We ran r2SCAN+rVV10 on a bilayer of α-In2Se3-type Ga2S3 (fourfold side down) in AbBcA AbBcA stacking (sites lettered from the bottom, anions in capitals) (remark: not checked against measurements) and found that its energy relative to AbBcA BcCaB stacking is 69.76 meV per unit cell, its interlayer spacing between the facing atomic planes is 3.808 Å and its electrostatic potential step (vacuum above minus below) is -3167.9 mV.
When the gas-phase reaction Ca(OEt)2 → CaH(OEt) + MeCHO is calculated with transition-state theory on ωB97M(2)//PBE0-D3(BJ) (remark: not checked against measurements; the saddle lies below the separated products), the log10 of the high-pressure rate constant in s⁻¹ (200 °C) is -5.8, the log10 of the high-pressure rate constant in s⁻¹ (300 °C) is -1.4 and the log10 of the high-pressure rate constant in s⁻¹ (400 °C) is 1.6.
When the As_Si-V_O associate in alpha-quartz silica (charge -1) is calculated with DFT (r2SCAN) (remark: such values missed their lab check; the frozen core may make Si's shifts 10 to 20% too large), the initial-state Si 2p binding-energy shift from the perfect crystal (one atom 2.1 Å from the defect's centre) is -1.85 eV, the initial-state Si 2p binding-energy shift from the perfect crystal (one atom 3.3 Å from the defect's centre) is -0.87 eV, the initial-state Si 2p binding-energy shift from the perfect crystal (one atom 3.6 Å from the defect's centre) is -0.88 eV, the initial-state Si 2p binding-energy shift from the perfect crystal (one atom 3.9 Å from the defect's centre, the lower in value of 2 sorts there) is -1.76 eV and the initial-state Si 2p binding-energy shift from the perfect crystal (one atom 3.9 Å from the defect's centre, the higher in value of 2 sorts there) is -0.74 eV.
When tetragonal molybdenum disilicide ((101) top surface, current in that plane and perpendicular to [010], single crystal with fully diffuse surfaces) is calculated with r2SCAN + a Boltzmann size-effect model (remark: not checked against measurements; its bulk resistivity comes from a calculation that missed its lab check), the thin-film resistivity at 295 K (5 nm thick) is 71.6 μΩ cm, the thin-film resistivity at 295 K (10 nm thick) is 43.9 μΩ cm and the thin-film resistivity at 295 K (20 nm thick) is 28.7 μΩ cm.
When the etch step *MoO2 + *F → MoO2F(g) (the Mo is an adatom, and takes F from the terrace) on Mo(110) whose terrace holds 3.6 F atoms per nm² (1.12 nm² cell) is calculated with RPBE//r2SCAN+rVV10 (remark: not checked against measurements; a higher saddle may lie on the way; the open-shell product is less sure), the overall barrier (largest rise from any state to a later one, desorption included) is 3.45 eV.
We ran PBEsol ΔSCF on r2SCAN+rVV10 geometries on a surface Ru atom (bonded to H and 9 Ru; level with the adsorbate-free surface's top heavy atom) beside reacted EtI (split into C2H5 (on Ru) and I (on Ru)) on pristine Ru(0001) (coverage 0.99 per nm²) (remark: its lab check passed, but had no case like this; other products may be lower) and found that its core-level Ru 3d5/2 binding energy (from the Fermi level, calibrated to one measured line) is 279.69 eV and its core-level Ru 3d5/2 binding-energy shift (relative to the substrate's own line) is -0.30 eV.
When P-substituted 3C-SiC (F-43m, 0.926% of the C sublattice, dopant concentration 4.5×10²⁰ cm⁻³) (periodic array of neutral dopants, at the undoped r2SCAN lattice, no spin-orbit coupling) is calculated with LAK on r2SCAN geometries (remark: not checked against measurements), the dopant scattering potential for electrons (rms matrix element times cell volume, between states 1.44 Å⁻¹ apart and 0.00 eV from the band edge) is 82 eV Å³.
When the breaking of the Si–O bond by aqueous HF plus H₃O⁺ in a Si(NH₂)₂(OH)-OSiH₃ cluster representing silicon oxynitride (3 further explicit waters, etchant at 1 mol/L, its parts already together, associative path) is calculated with r2SCAN-D4/SMD//B3LYP-D4 (remark: this method missed its lab check), the Gibbs energy of the reactant complex relative to the separated reactants (25 °C) is -25.8 kJ/mol, the Gibbs energy of the first transition state relative to the separated reactants (Si-F forms and 2 H transfers, 25 °C) is -13.8 kJ/mol, the Gibbs energy of the first intermediate relative to the separated reactants (adduct, 25 °C) is -71.4 kJ/mol, the Gibbs energy of the second transition state relative to the separated reactants (2 H transfers, 25 °C) is -68.6 kJ/mol, the Gibbs energy of the second intermediate relative to the separated reactants (adduct, 25 °C) is -107.1 kJ/mol and the Gibbs energy of the third transition state relative to the separated reactants (Si-O forms, 25 °C) is -81.4 kJ/mol.
When polar o-Hf₀.₅Zr₀.₅O₂ with 6.25% of the cations replaced by Dy and 1.56% of the O sites left vacant as compensation (stress-free, one quasi-random Hf15Zr15Dy2O63 cell, lowest unconstrained path found for polarization reversal in 32 formula units) is calculated with DFT (r2SCAN) (remark: not checked against measurements), the switching barrier is 41.7 meV per formula unit.
We ran r2SCAN+rVV10 on a shorted MIM structure with TiN(001) plates and a (001)-oriented P4mm BaTiO₃ insulator (17 cation planes thick, ending in TiO2, rock-salt TiN strained to fit the film, abrupt single-domain model, at the interface that the polarization points away from) (remark: not checked against measurements; the electrode is strained by up to 6.1%) and found that its areal density of contacts from the film's Ti to the electrode's Ti is 25.4 per nm², its shortest length of contacts from the film's Ti to the electrode's Ti is 2.93 Å and its mean length of contacts from the film's Ti to the electrode's Ti is 2.93 Å.
We ran transition-state theory on optB88-vdW//r2SCAN+rVV10 on the reaction [C4H9O3P]H* + Hf(OtBu)4 → [C4H9O3P]Hf(OtBu)3* + tBuOH (Hf(OtBu)4 = tetrakis(tert-butoxo)hafnium) at a full inhibitor layer of butylphosphonic acid (bound by BuPO3H2 + OH* → PC4H10O3* + H2O; 3.3 per nm²), less one molecule per cell, on amorphous HfO₂ with 6.7 OH/nm² (1.19 nm² cell, gas at 10 Pa) (remark: not checked against measurements; crowded by its periodic images; one patch of a glass that a learned potential made; with estimated vibrations) and found that its Arrhenius activation energy of the reaction from the adsorbed state (250 °C) is 0.81 eV and its log10 of the rate constant of the reaction from the adsorbed state in s⁻¹ (250 °C) is 2.9.
We ran hybrid DFT (HSE06) on a single Mo atom adsorbed on the Se side of free-standing 2H Janus MoSSe monolayer (remark: the same atoms are lower as another defect; not checked against measurements) and found that its formation energy when neutral (from bcc Mo) is 4.81 eV.
We ran DD-RSH-CAM on a Taᵢ center in PZT 50/50 (Pb₂ZrTiO₆) (No. 160) (remark: a lower state may be missing; the guest may have taken a host atom's site; an unsure finite-size correction; this method missed its lab check on levels) and found that its zero phonon line (hole capture at charge +4) is 2.71 eV, its relaxation energy (hole capture at charge +4) is 0.75 eV, its mean phonon energy (hole capture at charge +4) is 64 meV, its lower bound on the Huang Rhys factor (hole capture at charge +4) is 11.6, its classical barrier to nonradiative capture (hole capture at charge +4) is 1.28 eV and its emission peak if radiative (hole capture at charge +4) is 1.96 eV.
We ran B3LYP-D4/C-PCM on the first intermediate in the aqueous cleavage of the Si-Si bond of Si(SiH3)F2-SiH3 (a cluster model of silicon) by water (3 further explicit waters, in pure water, associative path; at this point: adduct) and found that its Si-Si distance (bond to the leaving group) is 2.355 Å, its Si-O distance (new bond) is 1.718 Å and its angle between the new bond and the bond to the leaving group is 119 degrees.
We ran r2SCAN with spin–orbit coupling on mercury (Hg) (No. 166) (r2SCAN structure) (remark: the lattice has imaginary phonons at 295 K in one or more functionals) and found that its product ρλ of resistivity and mean free path (constant mean free path, along a) is 14.0 ×10⁻¹⁶ Ω m², its product ρλ of resistivity and mean free path (constant mean free path, along c) is 10.2 ×10⁻¹⁶ Ω m² and its product ρλ of resistivity and mean free path (constant mean free path, from the conductivity's mean over directions) is 12.5 ×10⁻¹⁶ Ω m².
When the gas-phase reaction Si(CH3)2(N(CH3)2)2 + cyclo[OSiH2OSiH2] → Si(CH3)2(N(CH3)2)(OSiH2OSiH2N(CH3)2) (second reactant: a molecular model of a siloxane ring of two Si; surface modeled: silica) is calculated with ωB97M-V//ωB97X-D3(BJ), the Eckart tunneling factor at the highest transition state (100 °C) is 1, the Eckart tunneling factor at the highest transition state (200 °C) is 1, the Eckart tunneling factor at the highest transition state (300 °C) is 1 and the Eckart tunneling factor at the highest transition state (400 °C) is 1.
We ran DFT (r2SCAN) on an O atom (bonded to 1 In and 2 Ga; 2.44 Å from the defect) at interstitial H (charge +1; as a hydroxyl; nearest metals Ga at 2.5 Å, Zn at 2.5 Å, In at 3.0 Å, Ga at 3.4 Å and In at 3.4 Å) in amorphous phase of In-Ga-Zn-O with 1:4:1 cation stoichiometry (remark: such values missed their lab check; a learned potential made the glass) and found that its quadrupole coupling C_Q of ¹⁷O is 5.12 MHz and its field-gradient asymmetry η is 0.17.
We ran DFT (r2SCAN) on wurtzite AlN with substitutional Ca on 12.5% of cations, charge-compensated by N vacancies on 4.17% of the N sublattice (stress-free, one quasi-random Al42Ca6N46 cell) and found that its longitudinal sound speed along c at open circuit is 9.84 km/s.
When monoclinic (P21/c) Hf0.5Zr0.5O2 with Zn on 9.38% of the cation sites and compensating vacancies on 4.69% of the O sites (stress-free, one quasi-random Zr15Hf14Zn3O61 cell) is calculated with r2SCAN+rVV10 (remark: not checked against measurements), the energy relative to the polar Pca21 phase is -30.7 meV per formula unit.
When a-InGaZnO (In:Ga:Zn = 3:2:1) with one O atom replaced by N (at an O site originally bonded to In at 2.08 Å, In at 2.13 Å, In at 2.27 Å) is calculated with DFT (r2SCAN) (remark: a learned potential made the glass; not checked against measurements, and a related check on crystals missed; one site in one model), the reaction energy of filling the O vacancy (negative if favourable) (from ½N2, charge 0 when empty and -1 when filled, Fermi level at the conduction band minimum) is 0.65 eV and the reaction energy of filling the O vacancy (negative if favourable) (from ½N2, charge +2 when empty and -1 when filled, Fermi level at the conduction band minimum) is 0.41 eV.
When the reaction Ti(N(CH3)2)* → Ti(CH3NCH2)* + H* on Al-terminated Al3Ti(110) is calculated with r2SCAN+rVV10//rev-vdW-DF2 (remark: the same calculation in rev-vdW-DF2 missed its lab check; the program warned about an electronic state; the barrier may be too low, as DFT didn't follow the whole path), the activation barrier from the adsorbed reactant is 0.81 eV.
When S trapped at a vacancy of N in TiN (Fm-3m) (S next to 6 Ti) is calculated with PBEsol on rescaled r2SCAN geometries (remark: not checked against measurements; the small cell strains the interstitial, raising its energy), the binding energy of interstitial S to the vacancy (positive if they attract, without zero-point energy) is 6.79 eV and the binding energy of interstitial S to the vacancy (positive if they attract, with zero-point energy from r2SCAN) is 6.79 eV.
We ran harmonic transition-state theory on optB88-vdW//rev-vdW-DF2 on the reaction SiF3I* → SiF3* + I* on Si-terminated CoSi2(111) (remark: the same calculation in rev-vdW-DF2 missed its lab check on barriers) and found that its log10 of the forward rate constant in s⁻¹ (200 °C) is 6.7, its log10 of the forward rate constant in s⁻¹ (300 °C) is 7.7, its log10 of the forward rate constant in s⁻¹ (400 °C) is 8.4, its log10 of the backward rate constant in s⁻¹ (300 °C, per site at unit coverages) is -3.0 and its log10 of the reaction probability per collision from the gas (300 °C) is -5.2.
We ran PBEsol ΔSCF on r2SCAN+rVV10 geometries on a Hf atom (in C6H18HfN3; bonded to 3 N, and to P of the surface) of the adsorbed product of the step Hf(NMe2)4 → Hf(NMe2)3* + NMe2* on bare InP (110) substrate (coverage 0.68 per nm²) (remark: not checked against measurements; the product may have lower forms; less sure for a transition metal in a compound) and found that its core-level Hf 4f7/2 binding-energy shift (relative to Hf bonded to 4 N in gaseous Hf(NMe2)4) is 0.65 eV.
When an In atom (bonded to 5 O; 2.69 Å from the defect) at interstitial H (charge +1; as a hydroxyl; nearest metals In at 2.6 Å, In at 2.7 Å, In at 2.7 Å, Zn at 2.9 Å and Ga at 3.0 Å) in amorphous phase of In-Ga-Zn-O with 3:1:2 cation stoichiometry is calculated with DFT (r2SCAN) (remark: such values missed their lab check, which had only other elements; a learned potential made the glass; the structure isn't a minimum in HSE06), the quadrupole coupling C_Q of ¹¹⁵In is 204 MHz and the field-gradient asymmetry η is 0.59.
We ran r2SCAN+rVV10 on the etch step NF3(g) → 3 F (each on 1 Zr) + N (on 1 N and 2 Zr) (NF3 breaking its N-F bond) on bare ZrN(100) (1.36 nm² cell) and found that its zero-point correction to the reaction energy (from the separated reactants to the product) is -0.01 eV.
We ran optB88-vdW//rev-vdW-DF2 on the elementary step *PF → *F + *P on the Co/Si-terminated (100) surface of CoSi (remark: the same calculation in rev-vdW-DF2 missed its lab check) and found that its activation barrier from the adsorbed reactant is 0.31 eV.
When the band of the rock of SiH3 bonded to Ge (2 modes per cell) at the reacting site after the step SiH4(g) → SiH3* + H* (at neighbouring atoms of two dimers in one row (bare Si and bare Ge)) on bare Si(001)-2×1 (2.4 nm² cell) is calculated with r2SCAN+rVV10 (remark: the product may have lower forms), the harmonic wavenumber of the band's lowest mode is 508 cm-1 and the harmonic wavenumber of the band's highest mode is 514 cm-1.
When an In atom (with a share of the trapped electrons; neighbours O at 2.07, 2.16 and 2.28 Å; nearest metal In at 3.08 Å; 2.8 Å from the defect) at an O vacancy holding one H (charge -1; as H on metal; the missing O was bonded to 3 In and 1 Zn; nearest metals Zn at 1.8 Å, In at 2.2 Å, In at 2.7 Å, In at 2.8 Å and In at 3.4 Å) in amorphous In-Ga-Zn oxide (In:Ga:Zn = 2:1:1) is calculated with DFT (r2SCAN) (remark: a learned potential made the glass; it may ionize in a larger cell; metals trap two of the electrons, and in HSE06 such forms are almost never as stable as charge +1), the gain of s electrons in the atom's sphere (relative to the same atom without the defect) is 0.24.
We ran r2SCAN on HSE06 geometries on an Al_Sn center in tetragonal rutile tin dioxide (charge +1, spin 1, about C1 symmetry) and found that its net spin on all the Al atoms is -0.01 electrons, its net spin on all the O atoms is 2.06 electrons and its net spin on all the Sn atoms is -0.04 electrons.
When the molecular O₂ interstitial defect in a-InGaZnO₄ cooled at a rate of 3 K ps⁻¹ (at a site beside a void where it rests at charge 0 as a triplet O2 molecule, with O bonded to Zn at 2.43 Å, and O bonded to no metal) is calculated with HSE06 (relaxed in HSE06) (remark: a learned potential made the glass; not checked against measurements, and a related check on crystals missed; one site in one model), the transition level below conduction band (-1/-2) is 0.61 eV.
We ran r2SCAN+rVV10 on Mo(CO)₆/α-MoO₃(010) (clean surface) (coverage 0.77 per nm², intact) and found that its shortest nonbonded distance from adsorbate O to surface Mo is 3.63 Å and its largest change in Mo-C bond length on adsorption is -0.017 Å.